IrRh2Ni2Al5 (R3m), (11-20) surface, 4.2 Å film; N12 (remark: doubtful: it includes the strain energy of another functional's geometry); surface energy γ 2.1 J/m²
LaFeF6 (Fm-3m), (001) face, 8.5 Å film; DFT (PBEsol); surface energy γ 0.4 J/m²
InGa3 (I4/mmm), (100) face, 4.1 Å film; r2SCAN meta-GGA; surface energy γ 0.5 J/m²
ScTiCu4Al2 (I41/amd), (110) face, 6.4 Å film; DFT (PBEsol); surface energy γ 1.8 J/m²
SrHfB2C2 (P-3m1), (11-20) face, 8.9 Å film; DFT (PBEsol); surface energy γ 1.3 J/m²
Fe8Al2Si (C2/m), (100) face, 10.0 Å film; HSE06 hybrid DFT (remark: doubtful: it includes the strain energy of another functional's geometry); surface energy γ 1.5 J/m²
In3Al2PSb4 (Cm), (010) face, 8.8 Å film; DFT-LDA (remark: doubtful: it includes the strain energy of another functional's geometry); surface energy γ 0.6 J/m²
TaNbAu2 (Cmm2), (010) face, 6.3 Å film; MS-B86bl (remark: doubtful: it includes the strain energy of another functional's geometry); surface energy γ 1.9 J/m²
NbCoGe (Pnma), (001) surface, 14.2 Å film; r2SCAN meta-GGA; surface energy γ 2.9 J/m²
MnP-type ZrTe (Pnma), (110) surface, 10.0 Å film; r2SCAN meta-GGA; surface energy γ 1.2 J/m²
CaNi2O5 (Pmmn), (100) face, 3.6 Å film; HSE06 hybrid DFT (remark: doubtful: it includes the strain energy of another functional's geometry); surface energy γ 0.5 J/m²
Zr2N2S (P-3m1), (11-20) surface, 7.2 Å film; TPSS (remark: doubtful: it includes the strain energy of another functional's geometry); surface energy γ 1.6 J/m²
Ag2In2GeO6 (C2/m), (110) face, 9.4 Å film; HSE06 hybrid DFT; surface energy γ 1.0 J/m²
Sc3Zn4Al2 (C2/m), (001) face, 14.5 Å film; HSE03 (remark: doubtful: it includes the strain energy of another functional's geometry); surface energy γ 1.2 J/m²
SrFe2P2 (I4/mmm), (101) face, 10.7 Å film; DFT (PBEsol); surface energy γ 1.7 J/m²
Ce2O2S (P-3m1), (11-20) face, 3.9 Å film; PET-OMat-S (machine-learned potential); surface energy γ 0.8 J/m²
BaThSb2 (R-3m), (11-20) face, 9.2 Å film; PBEsol+SOC (remark: doubtful: it includes the strain energy of another functional's geometry); surface energy γ 0.8 J/m²
VIrCuGa (F-43m), (110) face, 14.7 Å film; PET-OMat-S (machine-learned potential); surface energy γ 1.6 J/m²
NbAu2 (P6/mmm), (11-20) surface, 6.9 Å film; r2SCAN meta-GGA; surface energy γ 1.9 J/m²
LiLuTe2 (P-3m1), (11-20) face, 6.3 Å film; HSE06 hybrid DFT; surface energy γ 0.7 J/m²
InSn3Bi (P21/m), (100) face, 7.7 Å film; mBEEF (remark: doubtful: it includes the strain energy of another functional's geometry); surface energy γ 0.3 J/m²
Cu6Zn (R-3), (10-11) face, 12.7 Å film; vdW-DF3-opt2 (remark: doubtful: it includes the strain energy of another functional's geometry); surface energy γ 1.9 J/m²
NbW (Fd-3m), (111) face, 7.4 Å film; HSE06 hybrid DFT (remark: doubtful: it includes the strain energy of another functional's geometry); surface energy γ 3.3 J/m²
GaAlSb2 (Pca21), (100) surface, 15.0 Å film; HSE06 hybrid DFT (remark: doubtful: it includes the strain energy of another functional's geometry); surface energy γ 0.4 J/m²
SnGeBi2Se5 (Cm), (010) face, 5.8 Å film; PET-OMAD-S (machine-learned potential); surface energy γ 0.1 J/m²
MoFe2Pt3 (P4/mmm), (110) surface, 3.8 Å film; HSEsol (remark: doubtful: it includes the strain energy of another functional's geometry); surface energy γ 2.5 J/m²
MnRh5In4 (P4/mmm), (101) surface, 6.2 Å film; HSE06 hybrid DFT (remark: doubtful: it includes the strain energy of another functional's geometry); surface energy γ 2.0 J/m²
CdHgZn3Te5 (R3m), (11-20) face, 8.8 Å film; DFT (PBEsol); surface energy γ 0.2 J/m²
La3ScO6 (Amm2), (010) face, 14.0 Å film; HSE06 hybrid DFT (remark: doubtful: the cell's symmetry or starting geometry may have kept it from a lower structure); surface energy γ 1.5 J/m²
Co2NiCu (I-4m2), (100) face, 5.3 Å film; EAM (force field); surface energy γ 1.9 J/m²
BaMg5Ga2 (Immm), (100) face, 11.2 Å film; r2SCAN meta-GGA; surface energy γ 0.8 J/m²
LiTaRuSi (F-43m), (110) face, 14.8 Å film; r2SCAN meta-GGA; surface energy γ 2.3 J/m²